DFT results

HSE03 predicts that CuMoO4 (Cmcm) (uniaxial [100] strain of +2.4%, laterally clamped) has a net moment of 0.2 μB/atom. MACE-MPA-0 (machine-learned potential) predicts that SrPt2SiGe (I4mm) has a lowest optical phonon at the zone centre (negative if imaginary) of 25.02 cm⁻¹. PBEsol+D3(BJ) predicts that Hg2Zn4S3Se3 (P3m1) has a mean electron mass of 0.07 m_e. PET-OMat-S (machine-learned potential) predicts that Lu3S4 (C2/m) has a shear modulus (Hill average) of 39.65 GPa, a Young's modulus (Hill average) of 97.36 GPa, a Poisson's ratio (Hill average) of 0.228, a longitudinal speed of sound in a polycrystal of 4.053 km/s, a transverse speed of sound in a polycrystal of 2.406 km/s and an elastic Debye temperature of 280.5 K.